Simulation summary

monoclinic-phase (001) HfO2 on top of a-SiO2, Hf atom (bonded to 6 O at 1.91 to 2.19 Å; 1.7 Å into the monoclinic HfO2 from the interface) in a stack by HSE06 (remark: one small model of the interface) => ground-state Hf partial charge from intrinsic atomic orbitals 1.50 e